Computed values

Si(111), with one H on each top Si atom, etch step (*Si)3SiH + H2O(g) → (*Si)3Si(OH) + H2(g) (H2O replacing H), 1.15 nm² cell by RPBE//r²SCAN+rVV10 (remark: not checked against measurements) → adsorption energy before reaction (negative if bound) 0.05 eV, reaction energy (from the separated reactants to the separated products) -0.38 eV, reaction energy (from the separated reactants to the adsorbed products, before desorption) -0.38 eV, desorption energy of the gaseous product 0.01 eV
α-cristobalite SiO₂(101) with 4.9 Q3 silanols per nm², etch step (*NH)(*O)2SiF + HCl(g) → (*O)2SiClF···*NH2 (HCl adding across the Si-N back bond; NH in place of one of the site's O neighbours), 1.63 nm² surface cell by rev-vdW-DF2//r²SCAN+rVV10 (remark: not checked against measurements) → adsorption energy before reaction (negative if bound) -0.31 eV, reaction energy (from the separated reactants to the product) 0.29 eV, reaction energy (from the separated reactants to the product, at the best site found) 0.11 eV